| compound | space group | system | theory | remark | axial hyperfine parameter b of copper-63 (A∥ = a_iso + 2b) [MHz] |
|---|---|---|---|---|---|
| alpha-quartz SiO2 | P3_221, no. 154 | Cu–Zr complex (Cu_i–Zr_Si), charge 0, spin 1/2, about C1 symmetry, nucleus: Cu with 3 O at 2.13 to 2.44 Å and 1 Zr at 2.61 Å, part of the defect and with the most spin | HSE06 hybrid DFT | transition-metal guests' couplings missed their lab check; this charge is never the stable one; the orbital term is left out, and may be large | 27.7 |
| corundum (Al2O3) | - | Cu–C complex (Cu_i–C_O), charge 0, spin 1/2, about C1 symmetry, nucleus: Cu with 1 C at 1.91 Å, 5 O at 2.04 to 2.10 Å and 2 Al at 2.21 to 2.23 Å, part of the defect and with the most spin | DD-PBE0 on HSE06 geometries | transition-metal guests' couplings missed their lab check; the orbital term is left out, and may be large | 197 |
| monoclinic HfO2 | P21/c | N on O's site next to interstitial Cu, charge +1, spin 1/2, on the O site with 3 Hf at a mean 2.08 Å, about C1 symmetry, nucleus: Cu with 1 N at 1.90 Å, 3 O at 1.94 to 1.95 Å and 2 Hf at 2.52 to 2.54 Å, part of the defect and with the most spin | DD-PBE0 on HSE06 geometries | transition-metal guests' couplings missed their lab check; the orbital term is left out, and may be large | -227 |